First-principles data

formula  space group  theory  n(0)  electronic dielectric constant  refractive index at 589 nm  static electronic birefringence  birefringence at 589 nm  Abbe's number
monoclinic Fe1 Li2 O8 P2 V1  #11  r²SCAN+U shifted to the HSE06 gap  1.71  2.91  1.73  0.021  0.026  43